LC-ωPBE run on Cu2CdSiSe4 (I-42m) finished: bulk modulus = 75 GPa
DFT-PBEsol run on Y4Ru3In (P4/mmm) finished: bulk modulus = 107 GPa
PET-OMat-S+D3(BJ) (machine-learned potential) run on MgGeO3 (magnesium metagermanate) (Pmma) finished: bulk modulus = 66 GPa; vs measured: MgGeO3 (ilmenite, R-3): bulk modulus = 195 GPa (powder, isothermal, diamond anvil cell XRD)
rev-vdW-DF2 run on TaS2H (R3m) finished: bulk modulus = 58 GPa
MACE-MPA-0 (machine-learned potential) run on RbIBr (C2/m) finished: bulk modulus = 8 GPa
rVV10 run on Zr2TiS2Se4 (C2/m) finished: bulk modulus = 37 GPa
DFT-r2SCAN run on wolframite-type scandium niobate (P2/c) finished: bulk modulus = 179 GPa
PET-OMat-S (machine-learned potential) run on Cd3Zn2Se2Te3 (Imm2) finished: bulk modulus = 41 GPa